Relaxed structures from a DFT study of In on Ge's site at the 30° Shockley partial in Ge (Fd-3m)

They can include metastable forms and reference structures, such as a clean host or a free molecule. Learned potentials proposed many of the starting structures, and made any amorphous part.

The defect in the dipole's cell (Ge575In, charge +1), relaxed in r2SCAN:
576
Lattice="21.4749 -19.7064 0.976 20.3655 19.7064 -0.8394 0 0 16.0607" pbc="T T T"
Ge 12.511 9.421 -0.338
Ge 28.77 10.256 -0.279
Ge 17.223 6.143 -0.163
Ge 26.496 6.961 -0.186
Ge 19.522 9.418 -0.152
Ge 26.471 9.412 -0.199
Ge 14.851 10.231 -0.218
Ge 14.873 12.702 -0.198
Ge 21.945 2.86 -0.051
Ge 17.28 3.683 -0.093
Ge 24.249 3.683 -0.076
Ge 24.189 6.139 -0.135
Ge 19.545 6.957 -0.135
Ge 21.842 10.233 -0.148
Ge 21.848 12.694 -0.119
Ge 17.209 13.521 -0.133
Ge 24.164 13.514 -0.147
Ge 17.269 15.988 -0.053
Ge 24.201 15.972 -0.078
Ge 19.61 16.812 -0.031
Ge 19.747 -0.417 0.088
Ge 15.199 0.404 0.074
Ge 22.047 0.402 0.066
Ge 12.933 -0.427 0.154
Ge 12.969 -2.899 0.286
Ge 26.896 -2.869 0.27
Ge 29.308 -6.982 0.425
Ge 10.745 -6.298 0.46
Ge 31.631 -6.138 0.525
Ge 10.738 -3.891 0.458
Ge 31.642 -3.663 0.46
Ge 8.407 -7.018 0.583
Ge 6.137 -2.892 0.7
Ge 33.995 -2.949 0.794
Ge 6.203 -0.407 0.876
Ge 3.947 0.43 0.975
Ge 41.283 -0.421 1.109
Ge 38.992 0.416 1.173
Ge 4.231 2.887 1.205
In 34.22 -0.41 1.294
Ge 6.6 3.688 1.283
Ge 6.647 6.154 1.371
Ge 34.566 3.735 1.509
Ge 34.585 6.184 1.547
Ge 8.996 6.936 1.583
Ge 11.343 10.263 1.643
Ge 13.71 6.136 1.747
Ge 29.96 7.013 1.68
Ge 29.941 9.452 1.697
Ge 9.598 -0.65 1.794
Ge 11.434 2.811 1.754
Ge 32.241 2.989 1.758
Ge 13.754 3.669 1.833
Ge 27.669 6.152 1.81
Ge 16.04 6.955 1.827
Ge 16.027 9.42 1.804
Ge 25.312 10.227 1.818
Ge 25.31 12.679 1.842
Ge 18.459 2.861 1.939
Ge 25.422 2.863 1.932
Ge 20.773 3.678 1.944
Ge 27.717 3.697 1.87
Ge 20.712 6.137 1.883
Ge 23.026 6.953 1.873
Ge 23.001 9.41 1.856
Ge 18.354 10.237 1.85
Ge 18.368 12.702 1.879
Ge 20.694 13.518 1.896
Ge 25.556 0.405 2.026
Ge 20.746 15.98 1.971
Ge 23.069 16.807 1.952
Ge 16.286 -0.419 2.134
Ge 23.255 -0.419 2.063
Ge 30.043 -0.384 2.056
Ge 11.748 0.385 2.135
Ge 18.588 0.405 2.093
Ge 18.76 -16.812 2.199
Ge 21.082 -15.986 2.173
Ge 21.07 -3.691 2.209
Ge 16.422 -2.876 2.225
Ge 23.384 -2.875 2.214
Ge 21.141 -13.524 2.253
Ge 16.522 -12.69 2.311
Ge 23.465 -12.709 2.266
Ge 16.524 -10.236 2.335
Ge 23.482 -10.246 2.299
Ge 18.837 -9.42 2.295
Ge 25.81 -9.436 2.346
Ge 18.813 -6.963 2.28
Ge 25.797 -6.971 2.326
Ge 14.172 -6.163 2.347
Ge 21.128 -6.149 2.269
Ge 14.127 -3.708 2.291
Ge 28.089 -3.686 2.321
Ge 28.124 -6.154 2.405
Ge 9.579 -3.006 2.432
Ge 30.405 -2.817 2.388
Ge 30.49 -10.285 2.513
Ge 11.895 -9.458 2.458
Ge 11.88 -7.018 2.479
Ge 32.161 0.653 2.455
Ge 32.835 -6.958 2.569
Ge 7.252 -6.215 2.61
Ge 7.273 -3.776 2.654
Ge 35.187 -6.174 2.78
Ge 35.211 -3.706 2.825
Ge 7.577 0.377 2.803
Ge 37.579 -2.885 2.93
Ge 2.831 -0.426 2.973
Ge 0.546 0.417 3.035
Ge 37.877 -0.424 3.188
Ge 35.644 0.467 3.331
Ge 7.799 2.824 3.272
Ge 35.718 2.917 3.498
Ge 10.175 6.078 3.626
Ge 33.431 7.012 3.571
Ge 10.171 3.582 3.688
Ge 31.098 3.907 3.719
Ge 31.089 6.309 3.711
Ge 12.509 6.934 3.727
Ge 12.512 9.419 3.679
Ge 28.787 10.24 3.735
Ge 26.506 6.966 3.825
Ge 26.477 9.419 3.815
Ge 14.851 10.231 3.801
Ge 14.869 12.703 3.824
Ge 14.949 2.854 3.885
Ge 28.874 2.887 3.879
Ge 17.273 3.676 3.925
Ge 24.256 3.68 3.936
Ge 17.217 6.138 3.853
Ge 24.2 6.138 3.878
Ge 19.54 6.954 3.88
Ge 19.522 9.417 3.86
Ge 21.843 10.234 3.865
Ge 21.856 12.695 3.892
Ge 17.205 13.52 3.888
Ge 24.174 13.514 3.865
Ge 24.222 15.975 3.93
Ge 28.87 0.413 4.036
Ge 21.952 2.86 3.962
Ge 17.253 15.988 3.965
Ge 19.595 16.808 3.99
Ge 19.796 -0.415 4.089
Ge 26.614 -0.42 4.103
Ge 15.075 0.401 4.122
Ge 22.095 0.404 4.068
Ge 22.218 -16.816 4.175
Ge 17.645 -15.955 4.232
Ge 24.557 -15.986 4.195
Ge 17.595 -3.694 4.233
Ge 24.561 -3.699 4.247
Ge 19.9 -2.872 4.205
Ge 12.766 -0.453 4.232
Ge 17.682 -13.504 4.302
Ge 24.621 -13.525 4.278
Ge 19.993 -12.691 4.269
Ge 26.96 -12.715 4.343
Ge 19.999 -10.235 4.301
Ge 22.317 -9.424 4.302
Ge 15.345 -6.968 4.342
Ge 22.294 -6.966 4.287
Ge 24.614 -6.157 4.316
Ge 17.652 -6.149 4.289
Ge 12.97 -2.901 4.308
Ge 26.875 -2.869 4.287
Ge 13.068 -10.262 4.434
Ge 26.986 -10.245 4.368
Ge 15.367 -9.42 4.352
Ge 29.334 -6.95 4.439
Ge 29.325 -9.434 4.49
Ge 10.698 -6.17 4.483
Ge 31.67 -6.09 4.534
Ge 10.68 -3.706 4.49
Ge 31.682 -3.592 4.466
Ge 8.404 -7.018 4.599
Ge 6.181 -2.923 4.705
Ge 34.072 -2.837 4.844
Ge 6.399 -0.457 4.822
Ge 4.098 0.409 4.938
Ge 32.281 0.659 4.98
Ge 41.238 -0.427 5.171
Ge 38.954 0.416 5.245
Ge 4.254 2.878 5.208
Ge 34.437 -0.399 5.264
Ge 6.614 3.68 5.277
Ge 6.657 6.15 5.374
Ge 34.582 3.805 5.5
Ge 32.287 3.012 5.631
Ge 34.588 6.234 5.566
Ge 9.002 6.938 5.592
Ge 29.939 9.464 5.744
Ge 11.344 10.271 5.655
Ge 11.402 2.792 5.785
Ge 13.7 6.122 5.767
Ge 27.659 6.159 5.834
Ge 16.033 6.944 5.844
Ge 29.948 7.03 5.753
Ge 16.026 9.411 5.818
Ge 25.311 10.223 5.833
Ge 13.736 3.65 5.853
Ge 27.706 3.704 5.878
Ge 20.715 6.137 5.894
Ge 23.028 6.952 5.883
Ge 23 9.408 5.869
Ge 18.355 10.23 5.864
Ge 18.374 12.695 5.889
Ge 25.305 12.674 5.862
Ge 20.701 13.514 5.906
Ge 30.246 -0.364 5.958
Ge 18.464 2.861 5.95
Ge 25.413 2.866 5.957
Ge 20.776 3.679 5.957
Ge 20.756 15.976 5.978
Ge 23.081 16.807 5.957
Ge 16.325 -0.42 6.1
Ge 23.213 -0.42 6.119
Ge 18.617 0.406 6.075
Ge 25.498 0.409 6.103
Ge 18.757 -16.815 6.225
Ge 21.078 -15.982 6.197
Ge 21.067 -3.691 6.228
Ge 16.427 -2.877 6.231
Ge 23.378 -2.875 6.234
Ge 21.137 -13.521 6.271
Ge 16.532 -12.674 6.322
Ge 23.462 -12.701 6.285
Ge 23.483 -10.239 6.315
Ge 18.839 -9.414 6.313
Ge 18.812 -6.96 6.301
Ge 25.807 -6.962 6.338
Ge 21.125 -6.148 6.289
Ge 14.133 -3.71 6.312
Ge 28.103 -3.665 6.331
Ge 11.574 0.358 6.257
Ge 16.528 -10.226 6.352
Ge 11.896 -9.46 6.446
Ge 25.814 -9.427 6.363
Ge 11.884 -7.023 6.442
Ge 14.177 -6.165 6.354
Ge 28.138 -6.137 6.416
Ge 30.434 -2.804 6.398
Ge 30.494 -10.282 6.525
Ge 32.835 -6.947 6.586
Ge 7.245 -6.221 6.631
Ge 9.545 -2.995 6.58
Ge 7.25 -3.784 6.702
Ge 35.179 -6.156 6.795
Ge 35.216 -3.681 6.877
Ge 2.906 -0.425 6.931
Ge 7.392 0.416 6.924
Ge 37.576 -2.881 6.959
Ge 0.623 0.419 7.006
Ge 37.735 -0.41 7.229
Ge 9.528 -0.644 7.256
Ge 7.763 2.847 7.305
Ge 35.425 0.451 7.358
Ge 35.654 2.918 7.486
Ge 10.166 6.084 7.644
Ge 33.428 7.027 7.593
Ge 10.153 3.591 7.709
Ge 31.155 3.717 7.713
Ge 31.134 6.177 7.713
Ge 12.504 6.937 7.742
Ge 12.512 9.422 7.691
Ge 26.493 6.962 7.846
Ge 26.47 9.414 7.833
Ge 14.852 10.233 7.809
Ge 28.768 10.26 7.756
Ge 14.877 12.705 7.827
Ge 14.963 2.852 7.897
Ge 28.87 2.895 7.884
Ge 17.28 3.68 7.936
Ge 17.225 6.138 7.865
Ge 24.187 6.14 7.897
Ge 19.545 6.956 7.894
Ge 19.524 9.417 7.876
Ge 21.844 10.232 7.881
Ge 21.85 12.692 7.909
Ge 17.215 13.516 7.895
Ge 24.165 13.512 7.882
Ge 29.061 0.446 7.974
Ge 21.943 2.86 7.981
Ge 24.247 3.685 7.956
Ge 17.276 15.981 7.973
Ge 24.202 15.97 7.951
Ge 19.616 16.808 7.998
Ge 19.743 -0.416 8.122
Ge 26.757 -0.412 8.075
Ge 15.2 0.404 8.104
Ge 22.04 0.403 8.104
Ge 22.237 -16.815 8.184
Ge 17.612 -15.98 8.249
Ge 24.573 -15.987 8.199
Ge 19.891 -2.872 8.223
Ge 12.933 -0.427 8.184
Ge 17.662 -13.519 8.317
Ge 24.629 -13.526 8.286
Ge 19.981 -12.702 8.286
Ge 19.996 -10.241 8.315
Ge 22.316 -9.426 8.319
Ge 22.3 -6.965 8.301
Ge 24.623 -6.151 8.329
Ge 17.64 -6.146 8.307
Ge 17.586 -3.689 8.25
Ge 24.57 -3.69 8.26
Ge 12.969 -2.898 8.316
Ge 26.892 -2.866 8.301
Ge 26.968 -12.722 8.353
Ge 26.989 -10.25 8.381
Ge 15.36 -9.422 8.369
Ge 15.333 -6.971 8.361
Ge 13.048 -10.234 8.455
Ge 29.326 -9.435 8.503
Ge 29.329 -6.95 8.455
Ge 10.745 -6.298 8.49
Ge 10.738 -3.891 8.487
Ge 31.665 -3.596 8.492
Ge 8.406 -7.016 8.615
Ge 31.663 -6.093 8.555
Ge 6.138 -2.893 8.729
Ge 34.038 -2.834 8.89
Ge 6.208 -0.409 8.904
Ge 3.955 0.431 9.002
Ge 41.299 -0.426 9.132
Ge 39.015 0.417 9.19
Ge 4.234 2.888 9.235
Ge 6.602 3.689 9.312
Ge 34.255 -0.385 9.364
Ge 6.649 6.155 9.4
Ge 34.565 3.773 9.534
Ge 34.583 6.213 9.578
Ge 8.997 6.939 9.611
Ge 29.956 7.018 9.716
Ge 29.94 9.457 9.732
Ge 11.346 10.266 9.67
Ge 9.598 -0.65 9.824
Ge 11.433 2.81 9.784
Ge 32.26 3.002 9.763
Ge 13.71 6.135 9.775
Ge 27.666 6.156 9.842
Ge 16.03 9.412 9.826
Ge 25.311 10.228 9.849
Ge 13.754 3.669 9.863
Ge 27.716 3.7 9.902
Ge 20.711 6.138 9.914
Ge 16.041 6.95 9.853
Ge 23.025 6.955 9.904
Ge 23 9.411 9.888
Ge 18.356 10.234 9.879
Ge 18.372 12.698 9.908
Ge 25.31 12.68 9.873
Ge 20.698 13.515 9.924
Ge 18.459 2.862 9.97
Ge 25.421 2.866 9.965
Ge 20.772 3.679 9.976
Ge 20.75 15.975 10.001
Ge 23.072 16.806 9.981
Ge 23.254 -0.418 10.099
Ge 30.093 -0.395 10.063
Ge 18.584 0.406 10.126
Ge 25.554 0.408 10.064
Ge 18.766 -16.816 10.227
Ge 21.086 -15.985 10.203
Ge 21.07 -3.689 10.24
Ge 23.384 -2.874 10.246
Ge 16.284 -0.418 10.166
Ge 11.748 0.384 10.165
Ge 21.141 -13.525 10.282
Ge 16.525 -12.684 10.341
Ge 23.466 -12.708 10.296
Ge 23.483 -10.246 10.328
Ge 18.837 -9.418 10.325
Ge 18.814 -6.962 10.31
Ge 21.128 -6.147 10.299
Ge 14.127 -3.706 10.322
Ge 16.422 -2.875 10.256
Ge 16.526 -10.232 10.365
Ge 25.812 -9.434 10.376
Ge 25.801 -6.969 10.354
Ge 14.172 -6.161 10.378
Ge 28.129 -6.149 10.436
Ge 28.088 -3.683 10.351
Ge 30.408 -2.824 10.43
Ge 32.244 0.642 10.397
Ge 30.493 -10.281 10.541
Ge 11.893 -9.45 10.492
Ge 11.879 -7.013 10.512
Ge 9.579 -3.007 10.462
Ge 32.842 -6.953 10.597
Ge 7.251 -6.213 10.642
Ge 7.273 -3.774 10.685
Ge 35.191 -6.171 10.8
Ge 7.577 0.377 10.833
Ge 35.238 -3.701 10.88
Ge 37.606 -2.896 10.964
Ge 2.843 -0.428 10.998
Ge 0.565 0.418 11.054
Ge 37.901 -0.436 11.188
Ge 35.641 0.399 11.263
Ge 7.799 2.823 11.302
Ge 35.701 2.884 11.485
Ge 33.429 7.019 11.603
Ge 10.171 3.582 11.717
Ge 31.108 3.881 11.743
Ge 10.174 6.077 11.655
Ge 31.094 6.29 11.733
Ge 12.512 9.416 11.707
Ge 12.509 6.933 11.755
Ge 26.476 9.421 11.847
Ge 14.854 10.219 11.819
Ge 28.786 10.243 11.769
Ge 14.877 12.685 11.837
Ge 14.949 2.855 11.915
Ge 28.877 2.887 11.908
Ge 17.216 6.139 11.883
Ge 24.199 6.14 11.909
Ge 19.539 6.955 11.912
Ge 26.505 6.968 11.857
Ge 19.522 9.417 11.892
Ge 21.842 10.235 11.897
Ge 21.855 12.696 11.924
Ge 17.209 13.513 11.916
Ge 24.174 13.515 11.897
Ge 21.952 2.862 11.993
Ge 17.272 3.677 11.955
Ge 24.256 3.682 11.969
Ge 17.262 15.978 12.005
Ge 24.222 15.975 11.962
Ge 19.601 16.804 12.021
Ge 19.794 -0.414 12.121
Ge 26.65 -0.417 12.122
Ge 22.093 0.405 12.101
Ge 28.92 0.414 12.052
Ge 22.224 -16.816 12.204
Ge 24.56 -15.985 12.225
Ge 19.899 -2.871 12.237
Ge 15.073 0.402 12.154
Ge 17.635 -15.98 12.258
Ge 17.673 -13.521 12.329
Ge 24.623 -13.524 12.308
Ge 19.987 -12.701 12.298
Ge 19.995 -10.241 12.329
Ge 22.315 -9.427 12.332
Ge 22.294 -6.967 12.316
Ge 24.616 -6.157 12.345
Ge 17.652 -6.149 12.319
Ge 17.595 -3.693 12.263
Ge 24.562 -3.697 12.277
Ge 12.97 -2.9 12.339
Ge 26.878 -2.868 12.319
Ge 12.765 -0.452 12.263
Ge 26.961 -12.715 12.373
Ge 26.988 -10.245 12.397
Ge 15.367 -9.419 12.383
Ge 15.345 -6.968 12.373
Ge 13.066 -10.256 12.465
Ge 29.327 -9.435 12.52
Ge 29.336 -6.951 12.47
Ge 10.697 -6.167 12.516
Ge 10.68 -3.705 12.521
Ge 31.692 -3.603 12.5
Ge 8.403 -7.016 12.632
Ge 31.675 -6.099 12.566
Ge 6.181 -2.922 12.736
Ge 34.087 -2.86 12.889
Ge 6.399 -0.456 12.854
Ge 4.096 0.409 12.971
Ge 32.334 0.626 12.97
Ge 34.493 -0.425 13.242
Ge 41.254 -0.429 13.179
Ge 38.98 0.413 13.25
Ge 4.254 2.877 13.239
Ge 6.614 3.679 13.307
Ge 6.656 6.147 13.404
Ge 34.59 3.784 13.512
Ge 34.591 6.22 13.584
Ge 9.001 6.934 13.621
Ge 32.3 2.981 13.652
Ge 11.342 10.261 13.684
Ge 11.402 2.794 13.815
Ge 13.699 6.124 13.797
Ge 29.956 7.017 13.779
Ge 16.024 9.414 13.847
Ge 29.941 9.455 13.771
Ge 13.736 3.652 13.884
Ge 27.71 3.703 13.909
Ge 20.714 6.138 13.925
Ge 27.662 6.158 13.862
Ge 16.032 6.947 13.874
Ge 23.028 6.954 13.915
Ge 22.999 9.41 13.901
Ge 18.354 10.231 13.896
Ge 25.31 10.225 13.865
Ge 18.373 12.696 13.924
Ge 25.305 12.675 13.894
Ge 20.7 13.516 13.939
Ge 30.285 -0.379 13.98
Ge 18.464 2.863 13.981
Ge 25.417 2.865 13.986
Ge 20.775 3.68 13.988
Ge 20.756 15.977 14.012
Ge 23.081 16.809 13.989
Ge 16.324 -0.42 14.13
Ge 23.226 -0.419 14.142
Ge 18.615 0.407 14.106
Ge 25.517 0.408 14.121
Ge 21.081 -15.982 14.224
Ge 18.761 -16.816 14.251
Ge 21.137 -13.522 14.3
Ge 16.532 -12.682 14.35
Ge 23.462 -12.702 14.314
Ge 23.483 -10.24 14.344
Ge 18.839 -9.418 14.342
Ge 18.813 -6.962 14.33
Ge 21.126 -6.149 14.318
Ge 14.133 -3.711 14.343
Ge 21.068 -3.691 14.258
Ge 16.427 -2.877 14.262
Ge 23.38 -2.875 14.264
Ge 11.573 0.359 14.288
Ge 16.528 -10.23 14.38
Ge 25.813 -9.43 14.392
Ge 25.805 -6.963 14.367
Ge 14.178 -6.166 14.385
Ge 28.136 -6.144 14.446
Ge 28.103 -3.671 14.36
Ge 30.439 -2.824 14.432
Ge 11.896 -9.462 14.479
Ge 11.884 -7.024 14.474
Ge 30.491 -10.289 14.555
Ge 32.832 -6.962 14.619
Ge 9.546 -2.994 14.612
Ge 7.244 -6.218 14.663
Ge 7.25 -3.782 14.734
Ge 35.189 -6.201 14.805
Ge 35.224 -3.748 14.902
Ge 37.57 -2.887 14.988
Ge 2.898 -0.423 14.964
Ge 0.609 0.416 15.037
Ge 7.391 0.416 14.957
Ge 37.778 -0.411 15.223
Ge 9.528 -0.643 15.288
Ge 35.511 0.466 15.292
Ge 7.763 2.848 15.336
Ge 35.68 2.922 15.494
Ge 33.436 7.008 15.621
Ge 10.153 3.591 15.74
Ge 31.166 3.697 15.746
Ge 10.165 6.084 15.675
Ge 31.141 6.16 15.737
Ge 12.504 6.937 15.774
Ge 14.964 2.853 15.927
Ge 28.874 2.891 15.913
Ge 29.076 0.443 15.997
Ge 26.769 -0.415 16.096
Ge 22.233 -16.818 16.213
Ge 24.568 -15.992 16.23
Ge 17.622 -15.966 16.274
Ge 17.671 -13.51 16.348
Ge 24.624 -13.531 16.316
Ge 19.987 -12.696 16.316
Ge 19.999 -10.237 16.346
Ge 22.319 -9.423 16.349
Ge 22.302 -6.963 16.331
Ge 17.641 -6.149 16.336
Ge 17.587 -3.691 16.28
Ge 24.572 -3.689 16.289
Ge 19.891 -2.873 16.253
Ge 26.962 -12.732 16.383
Ge 26.979 -10.263 16.411
Ge 15.361 -9.428 16.399
Ge 15.333 -6.974 16.391
Ge 24.625 -6.151 16.359
Ge 13.051 -10.248 16.483
Ge 29.312 -9.457 16.534
